We ran r2SCAN-L on AgRhSi2 [P2_1/m] and found that its density of states within about 0.2 eV of the Fermi energy is 0.271 states/eV per atom.